Simulation summary

| Formula | Symmetry | System | Functional | Remark | Theoretical energy gap [eV] | experiment |
|---|---|---|---|---|---|---|
| tetragonal FeNiPt₆ | P4/mmm | under biaxial strain of +4.5% in the (001) plane | DFT (PBEsol) | - | 0.00 | - |
| orthorhombic Al₃GaP₂Sb₂ | Amm2 | -3% [001] uniaxial strain | DD-RSH-CAM | - | 1.13 | - |
| monoclinic Ag₄S₂SiSnTe₄ | Cm | - | HSE06 hybrid DFT | - | 0.78 | - |
| rhombohedral carbonyl sulfide (COS) | R3m | - | DD-r²SCANH | - | 8.65 | - |
| monoclinic Ge₅Se₁₂Sn | C2 | -1% [100] uniaxial strain | WC | - | 1.51 | - |
| orthorhombic copper(I) telluride (Cu₂Te) | Cmcm | - | rVV10 | - | 0.00 | Cu2Te (phase not stated): optical gap = 1.08 eV |
| Ga2AlP3 | Cm | -1% biaxial strain in the (010) plane | PBE0@PBE | - | 2.75 | - |
| triclinic Br₄Cd₂I₄PbSn | P1̄ | - | MGGAC | - | 2.83 | - |
| monoclinic Mg₃S₂SeTeZn | C2 | - | mBJ | - | 2.68 | - |
| monoclinic AlCa₂CoO₆ | C2/m | lattice parameters set to Ca₂IrAlO₆ values | HSE06 hybrid DFT | doubtful: the run may have ended in a false, metastable or unconverged electronic or spin state | 0.00 | - |
| tetragonal Ag₂LaSi₂ | I4/mmm | - | SCAN+rVV10 | - | 0.00 | - |
| tetragonal Co₂GeNiSi₂ | P4/mmm | - | MS0 | - | 0.00 | - |